Calculated properties

At the r²SCAN+D4 level, As4O2Se3S (space group P1, triclinic) (remark: doubtful: it includes the strain energy of another functional's geometry) shows a mixing enthalpy with respect to P1 As2OS2 and P1 As2OSe2 of 17.77 meV atom⁻¹.